Simulation summary

r²SCAN-L run on PbAl2ZrO6 (P-3m1) finished: me* = 1.53 m_0
mBEEF run on Mg2AgGaSe4 (I-42m) finished: me* = 0.19 m_0
SCAN+rVV10 run on Ga2Al2NP3 (P3m1) finished: me* = 0.19 m_0
HSE12 run on AgHg2BSe4 (I-4) finished: me* = 0.09 m_0
rVV10 run on HfTeSe4 (P2/m), 2D sheet, number of layers: 4 finished: me* = 0.16 m_0
DFT (r2SCAN) run on In3AlSbP2As (Ima2) finished: me* = 0.07 m_0
rMS-RPBEl run on Sc2S3 (P-3m1), sheet, 1 layer finished: me* = 0.84 m_0
HSEsol run on AlAsSiS (P3m1), sheet, 2 layers finished: me* = 0.64 m_0
DFT (LDA) run on H2Al2TeSeO10 (C2) finished: me* = 0.55 m_0
hybrid DFT (HSE06) run on Cs2Na2Tl2BiSb (Pm) (remark: doubtful: the result may have an error that comes from the set-up or the analysis) finished: me* = 0.29 m_0
HSE06+D3(BJ) run on InSbTe3 (Pnma), 2D sheet, number of layers: 2 finished: me* = 0.31 m_0
r²SCAN+D3(BJ)-ATM run on InGaF6 (R-3) finished: me* = 0.51 m_0
DFT (PBEsol) run on Mg2Al3InTe8 (Pm) finished: me* = 0.18 m_0
DFT (LDA) run on SrCdH4F8 (F222) finished: me* = 0.61 m_0
SCAN+rVV10 run on Cs2Fe2I5Br (Cm) (remark: doubtful) finished: me* = 6.01 m_0
optPBE-vdW run on Cd4AsSe2I (I-42m) finished: me* = 0.05 m_0
MS0 run on Fr4HfTe4 (I-42m) finished: me* = 1.03 m_0
rVV10 run on HfSn2S2Se4 (C2/m), 2D sheet, 1 monolayer (remark: doubtful: the gap is so narrow that the bands may be inverted) finished: me* = 0.49 m_0
LDA+U run on manganese(II) fluorosulfate (P-3), 2D sheet, 1 monolayer finished: me* = 0.73 m_0
rVV10 run on BSe (R3m) finished: me* = 0.36 m_0
rMS-RPBEl run on RbFeO6I (P312) (remark: doubtful) finished: me* = 5.30 m_0
hybrid DFT (HSE06) run on Cs3RbCa2H8 (Amm2) finished: me* = 0.70 m_0
DFT (PBEsol) run on Mg2Cd2S2TeSe (Pm) finished: me* = 0.16 m_0
rev-vdW-DF2 run on PbSnTe2 (Amm2) (remark: doubtful: the gap is so narrow that the bands may be inverted) finished: me* = 0.17 m_0